AlP(110) [F-43m] deposited on Au2O3(110) [Fdd2], fit 2 | r2SCAN+rVV10 | shortest distance across: 1.56 Å
Ta5Ge3(211) [I4/mcm] deposited on BaWO4(101) [I4_1/a] | r2SCAN+rVV10 | shortest distance across: 2.04 Å | interface dipole: 3.29 eV